[DFT-HSE06] GeS2 (space group Pc), Ir_Ge center (site 5 of 6), 1/12 substitution: calculated electronic gap between occupied and empty levels = 1.270 eV, total magnetization of the cell = 1 Bohr magnetons, highest spin moment of any atom = 0.416 Bohr magnetons
[DFT-PBEsol] Sr2Ca2Bi2S(100) surface (space group I4/mmm), slab thickness = 7.8 Å: surface formation energy = 0.69 J/m²
[DSH] MgTl2SiSe4 (space group I-42m), Bi_Se center, 1/16 substitution: total magnetization of the cell = 1 Bohr magnetons, highest spin moment of any atom = 0.292 Bohr magnetons
[HISS] Ca2CdSbBi (space group Cmc21), (100) surface, 4.7 Å film: IP = 4.78 eV
[DFT-HSE06] MoSi2-type Ti2Pd (space group I4/mmm), V substituting for Ti, 10% V (remark: doubtful: the average over energy may be far from the value at the Fermi level itself, and can even change the other way): electronic density of states near the Fermi level (within about 0.4 eV) = 0.521 states/eV per atom
[DFT-r2SCAN] Ti5Ru4Al(110) surface (space group P4/mmm), slab thickness = 4.3 Å: WF = 4.33 eV
[DFT-r2SCAN] GdBiO4 (space group P21/c), (001) surface, 3.9 Å film: total magnetic moment per atom = 1.17 μB/atom
[PBEsol+D3(BJ)] Au5Ag4Ge (space group P4/mmm), (101) surface, 8.6 Å film (remark: doubtful: it includes the strain energy of another functional's geometry): surface formation energy = 1.94 J/m²
[SOGGA] Cu3SbS4 (space group Pmn21), Ga substituting for Cu (site 2 of 2), 1 in 12 (remark: doubtful: the average over energy may be far from the value at the Fermi level itself, and can even change the other way): electronic density of states near the Fermi level (within about 0.4 eV) = 0.355 states/eV per atom
[SOGGA] Co2Ni3Cu(0001) surface (space group P-3m1), slab thickness = 6.1 Å: total magnetic moment per atom = 0.94 μB/atom
[r2SCAN+rVV10] Pt3SSe2Te3 (space group Cm): lattice constant a = 12.21 Å, length of lattice vector b = 3.877 Å, unit-cell parameter c = 8.454 Å, D_calc = 9.634 g/cm^3, avg. NN distance r_NN = 2.568 Å, β (conventional cell) = 94.14 degrees
[DFT-r2SCAN] ordered Cs0.2Rb0.8F(010) surface (space group C2/m), slab thickness = 8.0 Å: CBM depth below vacuum = 0.38 eV
[WC] AgInSn(110) surface (space group F-43m), slab thickness = 4.7 Å: surface formation energy = 0.69 J/m²
[DFT-HSE06] ordered Ta0.1Nb0.9(101) surface (space group P4/mmm), slab thickness = 6.4 Å: WF = 3.52 eV
[mBEEF] CrVO4-type InVO4, Pd_V center, 1/6 substitution (remark: doubtful): calculated maximum gap around the Fermi energy = 1.054 eV
[DFT-HSE06] CsRhS2 (space group C2/m) (remark: doubtful): electron effective mass m* = 0.39 m0
[DFT-HSE06] Co2Cu4Al (space group Cm): total magnetic moment per atom = 0.55 μB/atom
[DFT-PBEsol] Na3Cu3P2S8 (space group P1): atomic volume = 19.8 Å³/atom
[DFT-r2SCAN] Ti2RuB2 (space group P4/mbm): lattice constant a = 5.845 Å, unit-cell parameter c = 3.185 Å, D_calc = 6.666 g/cm^3, avg. NN distance r_NN = 2.136 Å, closest atom–atom distance = 1.806 Å
[HISS] BaBi3(111) surface (space group Pm-3m), slab thickness = 8.8 Å: calculated band-gap energy = 0.00 eV
[rVV10] ordered NbMoS1.5Se2.5 (space group Cm): electronic density of states near the Fermi level (within about 0.4 eV) = 0.411 states/eV per atom
[r2SCAN+SOC] BaZn3Ga4 (space group P4/mmm), neutral Ga vacancy, 32-atom cell, from the pure elements (remark: doubtful: it includes the strain energy of another functional's geometry): E_f = 1.26 eV
[LMBJ] OsTlCl6 (space group R-3m): highest spin moment of any atom = 2.268 Bohr magnetons
[DFT-r2SCAN] Ag2CdGeS4 (space group I-4): formation energy per atom = -0.45 eV/atom
[optB86b-vdW] V5S8 (space group C2/m), Ga_S center (site 2 of 3), 12.5% Ga doping: electronic density of states near the Fermi level (within about 0.4 eV) = 0.632 states/eV per atom, DOS spin polarization near E_F = 12.43 %, total magnetization of the cell = 1.586 Bohr magnetons, highest spin moment of any atom = 1.474 Bohr magnetons
[DFT-HSE06] Ti9ZnIn2 (space group P4/mmm), neutral In vacancy, 24-atom cell, from the pure elements (remark: doubtful: it includes the strain energy of another functional's geometry): E_f = 3.79 eV
[LAK] KNa2P(110) surface (space group Fm-3m), slab thickness = 10.1 Å: CBM depth below vacuum = 2.14 eV
[DFT-HSE06] Ca5Cu2Cd (space group Fmmm), Na_Ca center (9-fold site), 1/20 substitution: electronic density of states near the Fermi level (within about 0.4 eV) = 0.541 states/eV per atom
[DFT-r2SCAN] TiS3 (space group P21/m), Pd_Ti center, 1/8 substitution (remark: doubtful: it includes the strain energy of another functional's geometry): substitution energy = 4.71 eV
[r2SCAN+rVV10] Ag2FeGeSe4 (space group Pm), Sb_Ge center, 1/4 substitution (remark: doubtful: it includes the strain energy of another functional's geometry): substitution energy = 0.87 eV
[DFT-PBEsol] L12 TiPt3 (space group Pm-3m), Be_Pt center, 1/24 substitution: electronic density of states near the Fermi level (within about 0.4 eV) = 0.888 states/eV per atom
[DFT-PBEsol] Mn3AlTe6 (space group P1): electronic density of states near the Fermi level (within about 0.4 eV) = 0.633 states/eV per atom, DOS spin polarization near E_F = -14.27 %, highest spin moment of any atom = 3.478 Bohr magnetons